{"compound": "P on Si's site with added H near the interface of nitrided SiO2 on the polar faces of 4H-SiC", "system": "3.3 Å into the 4H-SiC from interface 1, the Si face, (0001), of 4H-SiC against nitrided SiO2", "method": "HISS", "remark": "one site in one model; the passivant doesn't stay bonded at the defect; its depth differs with its charge; the same calculation in HSE06 missed its lab check", "transition level above valence band of 4H-SiC (+2/+1) [eV]": 1.16}